DFT results

Task: estimate the PBEsol result for CaPbGeO4 (space group Fdd2) (remark: doubtful: the cell and its end members may not have kept one structure).
Answer: E_mix (ref. Ca2GeO4 and Pb2GeO4, both Fddd) -3.226 meV/atom

Task: estimate the PBEsol0 result for CaPb3Ge2O8 (space group C2) (remark: doubtful: the cell and its end members may not have kept one structure).
Answer: E_mix (ref. Ca2GeO4 and Pb2GeO4, both Fddd) -7.005 meV/atom

Task: estimate the HSE06 result for Ca3PbGe2O8 (space group C2) (remark: doubtful: the cell and its end members may not have kept one structure).
Answer: E_mix (ref. Ca2GeO4 and Pb2GeO4, both Fddd) 10.52 meV/atom